Simulation summary

DFT (r2SCAN) gives Li2TlAsI6 (space group R-3) (+1% uniaxial strain along [0001]) (remark: without LO-TO splitting) a highest-frequency Γ mode without LO–TO splitting of 237 cm^-1. DFT-PBEsol predicts that Mn<sub>5</sub>Si (space group Cmmm) (at p = 8 GPa) (remark: without LO-TO splitting) has a highest-frequency Γ mode without LO–TO splitting of 412 cm^-1. vdW-DF-cx predicts that orthorhombic mercury oxide (sheared by +1.12% between the [100] and [001] axes) (remark: doubtful: it relaxed to a cell whose proportions differ from the given one's by over 8%; without LO-TO splitting) has a highest-frequency Γ mode without LO–TO splitting of 460 cm^-1. hybrid DFT (HSE06) gives CuMoCo (space group P4/nmm) (lattice parameters set to TiMoCu values) (remark: without LO-TO splitting) a highest-frequency Γ mode without LO–TO splitting of 233 cm^-1.